Simulation summary

With MACE-MPA-0 (machine-learned potential), we obtain for La<sub>2</sub>RuFeSi<sub>4</sub>(0 1 0) (Amm2) (6.3 Å thick) a surface energy of 1.48 J m⁻². With HSE, we obtain for the (100) surface of WRu3 (I4/mmm) (3.8 Å film) an electronic DOS in a window of about ±0.2 eV centered on the Fermi energy of 0.805 states/eV per atom. Calculations on GdCuGe(11-20) (P6<sub>3</sub>/mmc) (4.2 Å thick) with PBEsol+SOC yield a total magnetic moment per atom of 2.33 μB/atom. Calculations on the (111) surface of Hf6Al2N (Fm-3m) (15.0 Å film) with r²SCAN+SOC yield a work function Φ of 4.26 eV. Calculations on ZnSb<sub>2</sub> (P4<sub>3</sub>2<sub>1</sub>2) with HSE (remark: doubtful: it includes the strain energy of another functional's geometry) yield an E<sub>form</sub> of -0.11 eV/atom. Calculations on Fe<sub>2</sub>CoNi<sub>3</sub> (P-3m1) with EAM (force field) yield a bulk modulus K of 155 GPa. Calculations on silicon on the tin site (Si<sub>Sn</sub>) in berndtite (SnS<sub>2</sub>) (P-3m1) (Si doping level: 5.56%) with r²SCAN+rVV10 yield an a-axis length of 3.642 Å, a unit-cell edge length c of 5.962 Å, a ⟨d⟩ from the doped site to its 6 NNs of 2.371 Å and a change in average atomic volume of -1.069 %. Calculations on C substituting for B (8-fold site) in CaW2B6 (Immm) (1 in 18) with HISS yield an electronic DOS in a window of about ±0.4 eV centered on the Fermi energy of 0.169 states/eV per atom. Calculations on iron on the cobalt site (Fe<sub>Co</sub>) in MgLa<sub>2</sub>CoC (P4/mmm) (1 out of 6) with r²SCAN+rVV10 yield an electronic DOS in a window of about ±0.4 eV centered on the Fermi energy of 0.618 states/eV per atom. With r²SCAN, we obtain for Nb<sub>10</sub>LiGa<sub>7</sub> (Cm) (large pair separation) a shortest Li···Li pair distance d<sub>min</sub> of 5.058 Å. With MVS, we obtain for TaNb<sub>2</sub>W<sub>4</sub>Mo (Pmmm) an electronic DOS in a window of about ±0.4 eV centered on the Fermi energy of 0.530 states/eV per atom. With r²SCAN+D3(BJ)-ATM, we obtain for In<sub>4</sub>Ga<sub>3</sub>Te<sub>6</sub>Se (P-1) an electronic DOS in a window of about ±0.4 eV centered on the Fermi energy of 0.425 states/eV per atom. Calculations on Ca<sub>3</sub>Cu<sub>4</sub>Ga<sub>4</sub> (I-43m) with r²SCAN yield an E<sub>form</sub> of -0.36 eV/atom. With MS0, we obtain for CaPtAl<sub>4</sub>(1 1 0) (Cmcm) (8.1 Å thick) (remark: doubtful: the cells may differ in a second way, such as a distortion that only some of them made, so their differences needn't come from the stated change) a work function Φ of 3.71 eV. Calculations on La<sub>4</sub>Y<sub>4</sub>Sc (I4/mmm) with PBEsol+SOC yield a cell volume per atom of 31.7 Å^3/atom. With HSE, we obtain for scandium on the titanium site (Sc<sub>Ti</sub>) (site 1 of 2) in Ta<sub>3</sub>NbTi<sub>2</sub>C<sub>6</sub> (P3m1) (1 out of 8) an electronic DOS in a window of about ±0.4 eV centered on the Fermi energy of 0.254 states/eV per atom. With r²SCAN, we obtain for La<sub>5</sub>Ag<sub>4</sub>(0 1 0) (C2/m) (8.0 Å thick) a work function Φ of 2.87 eV. With r²SCAN, we obtain for a neutral S vacancy (6-fold site) in K2TiS3 (C2/c) (24-atom cell) a calculated largest spacing between adjacent energy levels near the Fermi level of 1.799 eV and a calculated electronic gap between occupied and empty levels of 0.417 eV. Calculations on a neutral missing hafnium atom (v<sub>Hf</sub>) (next to 4 Cu and 9 Hf) in Hf<sub>4</sub>RhCu (P4/mmm) (24-atom host supercell, chemical potentials taken from the elemental phases) with r²SCAN+SOC (remark: doubtful: it includes the strain energy of another functional's geometry) yield an E<sub>f</sub> of 3.54 eV. With GGA-PBEsol, we obtain for vacancy-ordered double perovskite Cs<sub>2</sub>TeBr<sub>6</sub>(1 1 1) (Fm-3m) (18.8 Å thick) an electron affinity (EA) of 3.94 eV. Calculations on Mg3Au2Zn4 (C2/m) with DFT-LDA yield an electronic DOS in a window of about ±0.4 eV centered on the Fermi energy of 0.304 states/eV per atom. Calculations on ordered LiTe<sub>0.5</sub>S<sub>1.5</sub>(0 0 1) (P2<sub>1</sub>/c) (3.8 Å thick) with GGA-PBEsol yield an average nearest-neighbour interatomic distance of 2.381 Å, a distance between the top and bottom atomic planes of the slab of 2.028 Å and a smallest interatomic separation of 2.356 Å. With GGA-PBEsol, we obtain for nickel on the chromium site (Ni<sub>Cr</sub>) in MgCr<sub>2</sub>O<sub>4</sub> (I4<sub>1</sub>/amd) (1 out of 8) an a-axis length of 5.910 Å, a unit-cell edge length c of 8.131 Å, a ⟨d⟩ from the doped site to its 6 NNs of 2.021 Å and a change in average atomic volume of -0.312 %. With GGA-PBEsol, we obtain for gallium on the zinc site (Ga<sub>Zn</sub>) in ZnSnAsSb (Cc) (1 out of 8) (remark: doubtful) a ΔE<sub>sub</sub> of 0.21 eV.